First-principles data

## InGaZnO4 (R3m) with Y on 25% of the Zn sites (3.1×10²¹ cm⁻³), crystal with Ga and Zn in separate layers, periodic array of neutral dopants, at the undoped r2SCAN lattice, no spin-orbit coupling
DFT (r2SCAN) results
remark: the same calculation in HSE06 missed its lab check
conduction-electron optical mass m_opt: 0.658 m0
unscreened Drude plasma energy: 2.54 eV

## silicon-doped R3m InGaZnO4 with a dopant concentration of 3.1×10²¹ cm⁻³ (25% of the gallium sites), crystal with separate Ga and Zn layers, neutral dopants in a periodic supercell, undoped r2SCAN lattice parameters, without SOC
TASK on r2SCAN geometries results
remark: the same calculation in HSE06 missed its lab check
conduction-electron optical mass m_opt: 0.694 m0
unscreened Drude plasma energy: 2.47 eV